Calculated properties

| compound | case | functional | remark | trapping energy E_trap [eV] |
|---|---|---|---|---|
| cadmoselite (CdSe) | small hole polaron | r2SCAN+rVV10 | no self-trapped carrier was found | 0.00 |